First-principles data

When Pd₂Te₂SeS (P3m1, trigonal) (P3m1 configuration, 12% heteroatomic pairs) is calculated with DFT (PBE) (remark: doubtful: it includes the strain energy of another functional's geometry), the formation energy per atom is -0.21 eV per atom.
We ran DFT-LDA on WVSe₂Te₂ (P3m1, trigonal) (fixed WMoSe₂Te₂ cell) (remark: doubtful) and found that its near-Fermi-level density of states (DOS, window half-width ≈ 0.2 eV) is 0.369 states/eV per atom and its spin polarization near EF is -16.08 %.
When ordered Al₀.₇₅In₀.₂₅N (Amm2, orthorhombic) (ordered, space group Imm2) is calculated with SCAN (remark: doubtful: it includes the strain energy of another functional's geometry), the energy relative to the P-43m ordering is 24.14 meV/atom.
When SbB₂N₃ (Fmm2, orthorhombic) is calculated with MACE-MPA-0 (machine-learned potential) (remark: doubtful: it includes the strain energy of another functional's geometry), the formation energy per atom is -0.29 eV per atom.
We ran r2SCAN meta-GGA on HfPdTe2S2 (P2/m) and found that its volume is 24.2 Å^3/atom.
We ran LAK on a two-dimensional (2D) nanosheet of InSbSeTe₂ and found that its computed direct gap Eg,dir is 0.316 eV.
We ran DFT (PBE) on KFe₂PBr (I4mm, tetragonal) (at 2 GPa) and found that its net magnetization is 1.02 Bohr magnetons per atom.
When Cs₂LiCoF₆ (R-3m, rhombohedral) (-1% biaxial strain parallel to (0001)) is calculated with SevenNet-0 (machine-learned potential), the volume is 15.9 Å^3/atom.
When La2ScAlO6 (R-3) is calculated with DFT (PBEsol) (remark: without LO-TO splitting), the highest optical phonon frequency at Γ is 720 cm⁻¹.
When ZnGa4 (P4/nbm) is calculated with AM05, the near-Fermi-level density of states (DOS, window half-width ≈ 0.2 eV) is 0.351 states/eV per atom.
When Y3Sc4InN8 (Pmmm) is calculated with r²SCAN+D3(BJ), the wavenumber of the lowest-lying optical phonon at the Brillouin zone centre (negative if imaginary) is 46.57 cm⁻¹.
When HfZrSi₈C₁₀ (Cm, monoclinic) is calculated with DFT (PBE), the electron band mass is 0.36 mₑ.